crystal  case  method  remark  mean effective co-ordination number of germanium  average Ge bond length [Å]  average Bader charge of Ge [e]  average change in host bond vectors far from the dopant sites [Å]
slab model of the tetragonal Hf$_{0.5}$Zr$_{0.5}$O$_{2}$ (101) surface (P42/nmc, free-standing, 6 cation layers)  indexed on a 3.6 × 3.6 × 5.2 Å cell, Hf and Zr in alternate planes, with 2 H2O taken up on each face, doped with 1 Ge for Hf per 45 Å² cell, dopants in the second cation layer at the face with the higher vacuum level before doping  r²SCAN+rVV10  not checked against measurements  4.0  1.799  2.46  0.02